Simulation summary

monoclinic zirconium oxide [P2_1/c], complex formed by a tantalum substitutional on zirconium and a magnesium substitutional on zirconium, charge -2, spin 1/2, about C1 symmetry, nucleus: Zr with 7 O at 2.07 to 2.26 Å, 3.47 Å from the atom with the most spin by DD-PBE0 on HSE06 geometries (remark: hardly checked against measurements for such a metal; the isotropic part is numerically unsure by about 3 MHz; the isotropic part lacks core polarization) → isotropic hyperfine parameter a for zirconium-91 -5.48 MHz
hafnium zirconate (HfZrO4) [Pc], complex formed by a fluorine substitutional on oxygen and a fluorine substitutional on oxygen, polar orthorhombic phase, Hf and Zr in alternate (001) planes, charge -1, spin 1/2, on the O site with 1 Hf and 2 Zr at a mean 2.11 Å and the O site with 1 Hf and 2 Zr at a mean 2.11 Å, about C1 symmetry, nucleus: Zr with 6 O at 2.09 to 2.55 Å and 1 F at 2.14 Å, 3.31 Å from the atom with the most spin by DD-PBE0 on HSE06 geometries (remark: hardly checked against measurements for such a metal; this charge is never the stable one; much of the isotropic part may be the PAW potential's error; the isotropic part is numerically unsure by about 3 MHz; the orbital term is left out, and may be large; the isotropic part lacks core polarization) → isotropic hyperfine parameter a for zirconium-91 -27.6 MHz